Calculated properties

formula, symmetry, case, theory, remark, result
Ir, Fm-3m, "randomly distributed substitutional Si on Ir sites, 2.9 per 100 lattice sites", DFT (PBEsol), -, ρ 22.2 g/cm^3; volume change relative to the perfect crystal with the same number of lattice sites (uncertainty at least 0.5 percentage points) -0.4 %
gas-phase dissociation Al(NMe2)2 → Al(NMe2) + NMe2, -, -, B2GP-PLYP-D3(BJ)//ωB97X-D3(BJ), not checked against measurements, BDE(0 K) 2.01 eV
MoSi2, I4/mmm, "randomly distributed substitutional Mo on Si sites, 3.2 per 100 lattice sites, or 5% of the Si sites", r2SCAN on PBEsol geometries, "run without spin, though such a defect may be magnetic", rough proportion of the projected density of states (PDOS) at the Fermi energy due to molybdenum 86 %; rough proportion of the projected density of states (PDOS) at the Fermi energy due to silicon 14 %
clean GaN (10-10) facet, -, "reaction Zn (adatom) + Ga (top layer) → Zn (top layer) + Ga (adatom) (incorporation of an adatom), 1.32 nm² cell", rev-vdW-DF2//r2SCAN+rVV10, not checked against measurements, E_incorp (negative if energetically favourable) -0.17 eV
an adlayer of atomic C on Al-terminated γ-TiAl(110), -, 1.37 nm² cell, optB88-vdW//rev-vdW-DF2, not checked against measurements; the surface itself rearranges; at best metastable in rev-vdW-DF2; lies above a mixture of thinner and denser layers in rev-vdW-DF2, "average formation energy per adsorbate with respect to CH4 and H2 gases, 8.8 adsorbates/nm² 1.25 eV"
amorphous-phase InGaZnO4, -, "Zn atom (with a share of the trapped electrons; neighbours O at 1.96, 1.97 and 1.97 Å; nearest metal In at 2.73 Å; 2.45 Å from the defect) at interstitial H (charge -1; as a hydroxyl; nearest metals Zn at 2.4 Å, Zn at 2.6 Å, In at 2.8 Å, In at 2.8 Å and In at 2.9 Å)", LAK ΔSCF on r2SCAN geometries, "not checked against measurements; a learned potential made the glass; it may ionize in a larger cell; metals trap two of the electrons, and in HSE06 such forms are almost never as stable as charge +1; without the cell's charged background, about 0.2 eV higher per unit of positive charge", ΔEB(Zn 2p) with respect to the pristine-film Zn average -0.81 eV
Cl substituting for Al at the Σ7 (321)[-111] symmetric tilt grain boundary in CsCl-type NiAl, -, one solute atom per 0.92 nm², DFT (r2SCAN), not checked against measurements, "Δ(2γ_int) per solute atom in the Rice-Wang model, solute in the as-cleaved position (negative = embrittling) -2.78 eV; ΔW_sep per unit area, no solute redistribution after cleavage -0.48 J/m²; solute segregation energy to the free surface of NiAl, substitutional bulk reference, no migration to another surface site after cleavage (negative favours segregation) -4.46 eV"
amorphous In-Zn oxide (In:Zn = 1:3), -, "Zn atom (neighbours O at 1.94, 1.95, 1.97 and 2.03 Å; H at 1.85 Å; nearest metal Zn at 2.70 Å; 1.85 Å from the defect) at interstitial H (charge 0; as H on metal; nearest metals Zn at 1.7 Å, Zn at 1.9 Å, In at 2.1 Å, In at 2.7 Å and Zn at 3.1 Å)", HSE06 on r2SCAN geometries, a learned potential made the glass; the structure isn't a minimum in HSE06; this form is never the stable one in HSE06, site-projected s spin magnetisation (PAW sphere) -0.009 electrons; p-projected spin density integrated over the atomic PAW sphere -0.009 electrons; d-orbital spin population in the atom's PAW sphere 0.043 electrons
MoO2Cl2 on fluorinated monoclinic HfO2(001) with F_br at 7.6 nm⁻², -, "coverage 0.95 per nm², intact", RPA+rSE@PBEsol//r2SCAN+rVV10, "not checked against measurements; partly dissociated, with a bond stretched by over 18%; one of several forms of this termination; the surface is metastable, as it has a lower form", adsorbate binding energy Eb (more negative = stronger binding) -2.37 eV
beta-Si3N4, P6_3/m, "Si–O complex (Si_{N}–O_{i}), charge 0, spin 1/2, on the N site with 3 Si at a mean 1.74 Å, about C1 symmetry, nucleus: Si with 4 N at 1.71 to 1.74 Å, 3.44 Å from the atom with the most spin", PBEsol on HSE06 geometries, this charge is never the stable one; the isotropic part lacks core polarization, Fermi-contact hyperfine coupling a for silicon-29 -6.42 MHz; b(²⁹Si) (A∥ = a + 2b) -0.41 MHz
NiBi3, Pnma, "r2SCAN structure, axes b < a < c", r2SCAN + Boltzmann transport with a constant relaxation time, "this method missed its lab check on Hall coefficients for a constant mean free path; without dispersion, so weakly bound layers or chains may lie too far apart; a component's sign depends on the scattering that is assumed; so anisotropic that a polycrystal's value can lie far from the mean", "ordinary low-field Hall coefficient RH for B ∥ a at 295 K (negative for electrons) 2.48 ×10⁻¹⁰ m³/C; ordinary RH at 295 K (H ∥ b, low-field limit, negative if electron-like) -2.03 ×10⁻¹⁰ m³/C; ordinary weak-field Hall coefficient at 295 K with the field along the c axis (negative for electron-like carriers) 2.98 ×10⁻¹⁰ m³/C; direction-averaged ordinary low-field Hall coefficient RH at 295 K (negative for electrons) 1.14 ×10⁻¹⁰ m³/C"
gaseous Ru(MeCp), -, name: (methylcyclopentadienyl)ruthenium, ωB97M-V//ωB97X-D3(BJ), a ground state's spin is unsure, Ru 5s contribution to the orbital occupied by the extra electron at the optimized anion geometry 79 %; proportion of the added electron's orbital lying outside the occupied shells of the free atoms at the optimized anion geometry 16 %; RMS radius of the excess-electron orbital in the relaxed anion 2.8 Å
the aqueous cleavage of the Sn-O bond of Sn(OH)3-OSn(OH)3 (a cluster model of SnO2) by H2PO4⁻, -, "3 further explicit waters, etchant at 1 mol/L, a path on which the metal first binds the new group", ωB97M-V/C-PCM//B3LYP-D4, "this method missed its lab check; the change with temperature is unreliable; the metal has fewer neighbors than in many solids, so may react far more easily than its film; the metal may hold too few waters; ωB97M-V's barriers on metals are below measured ones; forms with a further bridge, which can be much lower, were left out", base-10 logarithm of the per-bond Eyring rate in s⁻¹ at 80 °C and an etchant concentration of 1 mol L⁻¹ 7.0; base-10 logarithm of the per-bond Eyring rate in s⁻¹ at 160 °C and an etchant concentration of 1 mol L⁻¹ 8.0
amorphous In-Ga-Zn-O (In:Ga:Zn = 2:1:2), -, "O atom (neighbours Ga at 1.95 Å (which has 4 O), Zn at 2.09 Å (4 O), In at 2.13 Å (5 O), In at 2.28 Å (6 O); 2.47 Å from the defect) at an O vacancy (charge +2; the missing O was bonded to 3 In; nearest metals In at 2.2 Å, In at 2.9 Å, In at 3.0 Å, Zn at 3.1 Å and Ga at 3.6 Å)", HSE06 ΔSCF on r2SCAN geometries, "not checked against measurements; a learned potential made the glass; without the cell's charged background, about 0.2 eV higher per unit of positive charge", ΔEB(O 1s) with respect to the pristine-film O average 0.64 eV
dissociative electron capture by gaseous PO2Cl to give POCl⁻ and atomic oxygen, -, -, PBE0-D3(BJ)//ωB97X-D3(BJ), not checked against measurements, thermochemical threshold Eth(0 K) 3.38 eV
Bi adatom on free-standing 1H-MoS2 monolayer with a Mo monovacancy, -, where it lands, r2SCAN+rVV10, -, Bader charge of Bi 1.17 e; Hirshfeld spin moment of Bi 0.07 μB; total magnetization 3 μB; shortest Bi-S distance 2.50 Å
reaction of OH⁻ with GeH(GeH3)2-H (a germanium cluster model) in water that breaks the Ge–H bond, -, "4 further explicit waters, etchant at 1 mol/L, direct path with no adduct", ωB97M-V/C-PCM//B3LYP-D4, "this method missed its lab check; no saddle was found, so a constrained structure stands in for it", G(TS1) − G(separated reactants) for Ge-O formation and Ge-H cleavage at 25 °C 125.2 kJ mol⁻¹
gaseous FeCp(SiH3)(CO), -, name: carbonyl(cyclopentadienyl)(silyl)iron, ωB97M-V//ωB97X-D3(BJ), not checked against measurements, vertical ionisation energy (VIE) 7.82 eV; vertical electron affinity EA_v 1.20 eV; electron affinity E(optimized neutral) − E(optimized anion) 1.52 eV; anion VDE 1.74 eV
gas-phase reaction Ti(CF3)(NMe2)3 → Ti(CF3)(NMe2)2 + NMe2, -, -, PBE0-D3(BJ), "not checked against measurements; a species has a lower, rearranged form", DH_298 (bond dissociation enthalpy) 339.5 kJ mol⁻¹; molar reaction entropy Δ_rS_m at 298 K and 1 bar 227 J/(mol K)
surface reaction cyclo[CH(SiH)CHCHCHCH](ads) → cyclo[CH(Si)CHCHCHCH](ads) + H(ads) on ScSi(010) with Sc/Si termination (cell with c < a < b), -, -, harmonic transition-state theory on rev-vdW-DF2, this method missed its lab check on barriers; the program warned about an electronic state, decadic logarithm of the forward rate coefficient in s⁻¹ at 200 °C 8.7; decadic logarithm of the forward rate coefficient in s⁻¹ at 300 °C 9.6; decadic logarithm of the forward rate coefficient in s⁻¹ at 400 °C 10.2
W, Im-3m, "freestanding (110) thin film (t = 0.67 nm), 3 atomic layers, with 7 O atoms/nm² adsorbed in an ordered layer on the top face", PBEsol on rescaled r2SCAN geometries, not checked against measurements, "surface binding energy per adsorbed O atom with respect to ½ O2 (negative if favourable, not ZPE-corrected) -4.32 eV"
alpha-Al2O3, R-3c, "C on Al's site next to C on O's site, charge +3, C1 symmetry, local vibrational mode: the 4th highest of 4", DFT (r2SCAN), "its lab check passed, but had no case like this; the structure may be metastable in r2SCAN; may lie within the host's longitudinal optical band", Δω_harm (¹²C→¹³C at both defect C atoms) -22.8 cm⁻¹; harmonic isotopic shift on replacing ¹⁶O with ¹⁸O at a site 1.48 Å from the defect's C -7.3 cm⁻¹
CH3C(CH3)OH* dissociation to CH3C(CH2)OH* + H* at the (111) surface of rhodium, -, -, harmonic transition-state theory on optB88-vdW//rev-vdW-DF2, the same calculation in rev-vdW-DF2 missed its lab check on barriers, "decadic logarithm of the forward rate coefficient in s⁻¹ at 200 °C 7.4; decadic logarithm of the forward rate coefficient in s⁻¹ at 300 °C 8.4; decadic logarithm of the forward rate coefficient in s⁻¹ at 400 °C 9.1; log10 of the reverse rate constant in s⁻¹ at 300 °C, per site at unit coverages 6.3"
two-atom system of uncharged Li and In in free space, -, "lowest electronic state found, head-on collision, by centre-of-mass energy", scalar-relativistic CCSD(T), not checked against measurements, minimum approach distance at an energy of 1 eV 1.920 Å; minimum approach distance at an energy of 3 eV 1.655 Å; minimum approach distance at an energy of 10 eV 1.314 Å; minimum approach distance at an energy of 30 eV 1.023 Å; minimum approach distance at an energy of 100 eV 0.750 Å; minimum approach distance at an energy of 300 eV 0.519 Å
amorphous gallium zinc oxide with an atomic Ga:Zn ratio of 5:1, -, "Zn atom (bonded to 5 O; 3.57 Å from the defect) at interstitial H (charge -1; as H on metal; nearest metals Ga at 1.6 Å, Ga at 2.5 Å, Ga at 2.8 Å, Ga at 3.0 Å and Ga at 3.3 Å)", DFT (r2SCAN), such values missed their lab check; a learned potential made the glass; usually not the lowest form at this charge, C_Q(⁶⁷Zn) -8.7 MHz; EFG asymmetry parameter η 0.84
the gas-phase dissociation GaH2Et → GaHEt + H, -, -, r2SCAN-D4//ωB97X-D3(BJ), not checked against measurements, BDE(0 K) 3.30 eV
zinc-blende InP, F-43m, "vacancy of In, net spin 1 μB at charge -2 and 0 μB at charge -3", DD-r2SCAN, -, transition level ε(-2/-3) measured from the VBM 0.98 eV; transition level ε(-2/-3) measured down from the CBM 0.49 eV
B2 CaCd, Pm-3m, r2SCAN structure, r2SCAN + SOC + Boltzmann transport with a constant relaxation time, the same calculation in r2SCAN missed its lab check on Hall coefficients for a constant mean free path, ordinary Hall coefficient R0 in the weak-field limit at 295 K (negative for electron-like carriers) -0.031 ×10⁻¹⁰ m³/C
the reactant complex of the gas-phase addition MoO2Cl2 + N2H4 → MoO(NH2NH)(OH)Cl2, -, singlet, ωB97M-V//ωB97X-D3(BJ), not checked against measurements, enthalpy relative to the separated reactants at 298 K -81.9 kJ mol⁻¹
an isolated pair of neutral Ni and Ta atoms, -, "lowest electronic state found, the interaction energy over the bare nuclei's repulsion", scalar-relativistic r2SCAN, not checked against measurements, screening function at an interatomic distance of 0.35 Å 0.0869; screening function at an interatomic distance of 0.4 Å 0.0668; screening function at an interatomic distance of 0.45 Å 0.0523; screening function at an interatomic distance of 0.5 Å 0.0415; screening function at an interatomic distance of 0.6 Å 0.0266; screening function at an interatomic distance of 0.7 Å 0.0168
gas-phase dissociative electron attachment e⁻ + B(SMe)3 → B(SMe)2 + SMe⁻, -, -, ωB97M-V//ωB97X-D3(BJ), not checked against measurements, thermochemical threshold Eth(0 K) 2.47 eV
an N dangling bond (backed by three Ga) near the interface of Al2O3 on GaN(0001), -, "1.1 Å into the GaN from interface 2, the N face, (000-1), of GaN against Al2O3, total charge 0, reaction: N-H + H′2 → N-H′ + HH′", HISS, one path at one site in one model; not checked against measurements, E(initial) w.r.t. isolated passivated site (q = 0) + gas-phase H2 0.90 eV; relative energy of the transition structure (zero: neutral passivated defect alone + gaseous H2) 2.92 eV; final-state energy EFS measured from the neutral passivated site and gas-phase H2 at infinite separation 0.90 eV